1. gaseous InMe3(OMe2), name: (dimethyl ether)trimethylindium: binary-encounter-Bethe (BEB) theory on G0W0 levels//ωB97X-D3(BJ) (remark: not checked against measurements) Maxwellian-averaged ionization rate coefficient at an electron temperature of 2 eV 7.1e-16 m³/s, Maxwellian-averaged ionization rate coefficient at an electron temperature of 3 eV 5.1e-15 m³/s, Maxwellian-averaged ionization rate coefficient at an electron temperature of 5 eV 3.1e-14 m³/s, Maxwellian-averaged ionization rate coefficient at an electron temperature of 10 eV 1.6e-13 m³/s
2. gaseous LaH(NEtMe)2, name: bis(ethylmethylamido)hydridolanthanum: binary-encounter-Bethe (BEB) theory on Hartree-Fock orbitals with an ωB97M-V threshold (remark: not checked against measurements) Maxwellian-averaged ionization rate coefficient at an electron temperature of 2 eV 1.3e-15 m³/s, Maxwellian-averaged ionization rate coefficient at an electron temperature of 3 eV 7.9e-15 m³/s, Maxwellian-averaged ionization rate coefficient at an electron temperature of 5 eV 4.2e-14 m³/s, Maxwellian-averaged ionization rate coefficient at an electron temperature of 10 eV 2e-13 m³/s
3. gaseous InH(NH2), name: amidohydridoindium: binary-encounter-Bethe (BEB) theory on G0W0 levels//ωB97X-D3(BJ) (remark: not checked against measurements) Maxwellian-averaged ionization rate coefficient at an electron temperature of 2 eV 5.5e-16 m³/s, Maxwellian-averaged ionization rate coefficient at an electron temperature of 3 eV 3.2e-15 m³/s, Maxwellian-averaged ionization rate coefficient at an electron temperature of 5 eV 1.6e-14 m³/s, Maxwellian-averaged ionization rate coefficient at an electron temperature of 10 eV 6.5e-14 m³/s
4. gaseous Hf(NMe2)3(OMe), name: tris(dimethylamido)(methoxo)hafnium: binary-encounter-Bethe (BEB) theory on Hartree-Fock orbitals with an ωB97M-V threshold (remark: not checked against measurements) Maxwellian-averaged ionization rate coefficient at an electron temperature of 2 eV 1.3e-15 m³/s, Maxwellian-averaged ionization rate coefficient at an electron temperature of 3 eV 8e-15 m³/s
5. gaseous HfEt(NMe2)2, name: bis(dimethylamido)(ethyl)hafnium: binary-encounter-Bethe (BEB) theory on G0W0 levels//ωB97X-D3(BJ) (remark: not checked against measurements) Maxwellian-averaged ionization rate coefficient at an electron temperature of 2 eV 2.5e-15 m³/s, Maxwellian-averaged ionization rate coefficient at an electron temperature of 3 eV 1.2e-14 m³/s, Maxwellian-averaged ionization rate coefficient at an electron temperature of 5 eV 5.6e-14 m³/s, Maxwellian-averaged ionization rate coefficient at an electron temperature of 10 eV 2.4e-13 m³/s
6. gaseous Fe(CO)3(NH3), name: amminetricarbonyliron: binary-encounter-Bethe (BEB) theory on G0W0 levels//ωB97X-D3(BJ) (remark: not checked against measurements) Maxwellian-averaged ionization rate coefficient at an electron temperature of 2 eV 9.4e-16 m³/s, Maxwellian-averaged ionization rate coefficient at an electron temperature of 3 eV 4.9e-15 m³/s, Maxwellian-averaged ionization rate coefficient at an electron temperature of 5 eV 2.4e-14 m³/s, Maxwellian-averaged ionization rate coefficient at an electron temperature of 10 eV 1.1e-13 m³/s
7. gaseous ZrCl3(NiPr2), name: trichloro(diisopropylamido)zirconium: binary-encounter-Bethe (BEB) theory on G0W0 levels//ωB97X-D3(BJ) (remark: not checked against measurements) Maxwellian-averaged ionization rate coefficient at an electron temperature of 2 eV 6.4e-16 m³/s, Maxwellian-averaged ionization rate coefficient at an electron temperature of 3 eV 6e-15 m³/s, Maxwellian-averaged ionization rate coefficient at an electron temperature of 5 eV 4.3e-14 m³/s, Maxwellian-averaged ionization rate coefficient at an electron temperature of 10 eV 2.3e-13 m³/s
8. gaseous Nb(NtBu)Cl, name: (tert-butylimido)chloroniobium: binary-encounter-Bethe (BEB) theory on G0W0 levels//ωB97X-D3(BJ) (remark: not checked against measurements) Maxwellian-averaged ionization rate coefficient at an electron temperature of 2 eV 1.2e-15 m³/s, Maxwellian-averaged ionization rate coefficient at an electron temperature of 3 eV 7.5e-15 m³/s, Maxwellian-averaged ionization rate coefficient at an electron temperature of 5 eV 4e-14 m³/s, Maxwellian-averaged ionization rate coefficient at an electron temperature of 10 eV 1.8e-13 m³/s